Calculated properties

Compound; Symmetry; Case; Method; Remark; Drop in κ_lat at T = 300 K [%]; Increase in inverse thermal conductivity at 300 K [m K/kW]
diamond cubic Si; Fd-3m; Fe_Si defect, 1 × 10²⁰ cm⁻³ defects in the -1 charge state, 1 unpaired electron each, excluding scattering by free carriers; HSE06 (partly with r2SCAN force constants) + T-matrix and Boltzmann transport; "the same calculation in r2SCAN missed its lab check on dopants that give free carriers; leaves out scattering by the defect's spin or reorientation; rough, as its electronic state depends on the k-points"; 74; 16
4H-SiC; P63mc; Ta on Si's site, 4H polytype, quasi-cubic (k) Si site, charge +1, no free-carrier scattering, 1e20 defects/cm³, averaged over directions; PBEsol (partly with r2SCAN force constants) + T-matrix and Boltzmann transport; "the same calculation in r2SCAN missed its lab check on dopants that give free carriers; the defect's scattering is probably a little low; from a small supercell, whose images affect the defect strongly"; 71; 5.7
β-Ga2O3; -; Ta_Ga defect, q = +2 defects on Ga(oct) sites at 1E20/cm³, excl. free-carrier scattering, directional avg.; r2SCAN + T-matrix and Boltzmann transport; "this method missed its lab check on dopants that give free carriers; the defect's scattering is probably a little low; probably a little high, from the phonon mesh"; 27; 20
zinc-blende GaAs; F-43m; Ti on Ga's site, charge +1, no free-carrier scattering, 1e20 defects/cm³; HSE06 (partly with r2SCAN force constants) + T-matrix and Boltzmann transport; "the same calculation in r2SCAN missed its lab check on dopants that give free carriers; the defect's scattering is probably a little low; from a small supercell, whose images affect the defect strongly"; 37; 13
wurtzite AlN; P63mc; Mn on Al's site, neutral, 4 unpaired electrons, 1e20 defects/cm³, averaged over directions; HSE06 (partly with r2SCAN force constants) + T-matrix and Boltzmann transport; "the same calculation in r2SCAN missed its lab check; leaves out scattering by the defect's spin or reorientation"; 56; 3.8